DFT results

r²SCAN+rVV10 run on HgZnO2 [I-4m2] finished: formation energy = -0.91 eV per atom
r2SCAN run on Cd2ZnS3 [Imm2, orthorhombic] finished: formation energy = -0.86 eV per atom
r2SCAN run on potassium germyl [Pnma, orthorhombic] finished: formation energy = -0.18 eV per atom
r²SCAN+rVV10 run on TmTh2Pt2AgSn3 [Amm2, orthorhombic] finished: formation energy = -0.88 eV per atom
r²SCAN+rVV10 run on TlNbI3Br3 [R3] finished: formation energy = -0.77 eV per atom
HSE06 run on Ba2LaAgTi4O12 [I4/mmm, tetragonal] finished: formation energy = -3.03 eV per atom
r²SCANh run on LaAgO2 [R-3m, rhombohedral] finished: formation energy = -2.39 eV per atom
HSE06+D3 run on ordered Sn0.5Ge0.5Se [R3m, rhombohedral] finished: formation energy = -0.33 eV per atom
r2SCAN run on calcium silicon nitride [P212121, orthorhombic] finished: formation energy = -1.43 eV per atom
r²SCAN+rVV10 run on zirconium selenite [R-3, rhombohedral] finished: formation energy = -1.78 eV per atom [measured: Zr(SeO3)2 (phase not stated): formation enthalpy -1609.5 kJ/mol (298.15 K, HF solution calorimetry)]
r2SCAN run on Mn3Fe3Ge2 [P-6m2, hexagonal] finished: formation energy = -0.03 eV per atom
r2SCAN run on La8Al2W14O51 [P-3] finished: formation energy = -2.75 eV per atom
PBE0 run on Ra6TmAc(BO3)6 [R-3, rhombohedral] finished: formation energy = -2.92 eV per atom
r2SCAN run on Ti4TaN4 [I4/m, tetragonal] finished: formation energy = -1.70 eV per atom
HSE06 run on Cs2TlSbTe3 [P213, cubic] finished: formation energy = -0.72 eV per atom
optB86b-vdW run on trifluorosulfonium tetrafluoroborate [R3, rhombohedral] finished: formation energy = -2.25 eV per atom [measured: (SF3)(BF4) (phase not stated): formation enthalpy -2025 kJ/mol (298 K)]
r²SCAN+rVV10 run on Ca2CdBi2 [Pm, monoclinic], spin polarization neglected finished: formation energy = -0.80 eV per atom
r2SCAN run on Li2Y6N7 [R-3] finished: formation energy = -1.54 eV per atom
r²SCAN+rVV10 run on Ag2GaNbO2(AsO4)2 [Pna21, orthorhombic] finished: formation energy = -1.62 eV per atom
rev-vdW-DF2 run on SiCO4 [I-4, tetragonal] finished: formation energy = -1.90 eV per atom
r2SCAN run on ordered ZnGa0.25Al0.75 [R-3m, rhombohedral] finished: formation energy = 0.05 eV per atom
PBEsol run on Ti2NbAlC2 [P63/mmc, hexagonal] finished: formation energy = -0.78 eV per atom
r2SCAN run on MnCoNi6 [P4/mmm, tetragonal] finished: formation energy = -0.10 eV per atom
r²SCAN+U run on Na3Cu2AuO6 [C2/m, monoclinic] finished: formation energy = -1.06 eV per atom
r2SCAN run on Na2As [P-62m] finished: formation energy = -0.46 eV per atom
rev-vdW-DF2 run on HfNb2B2N2 [R-3m, rhombohedral] finished: formation energy = -1.18 eV per atom
r2SCAN run on Zr6N5 [C2/m] finished: formation energy = -1.80 eV per atom
r²SCAN+rVV10 run on MgGaSbSe [Pmm2, orthorhombic] finished: formation energy = -0.76 eV per atom
r2SCAN run on SmHfZr4GeNbO16 [P1] finished: formation energy = -3.40 eV per atom
r2SCAN run on Li2HfTiIr2GeSi [P-4m2, tetragonal] finished: formation energy = -0.85 eV per atom
r2SCAN run on MoGeAs [Cm, monoclinic] finished: formation energy = -0.17 eV per atom
r²SCAN+rVV10 run on tin diselenide [P42/nmc, tetragonal] finished: formation energy = -0.38 eV per atom [measured: SnSe2 (P-3m1): formation enthalpy -124.7 kJ/mol, or -0.4308 eV/atom (298 K)]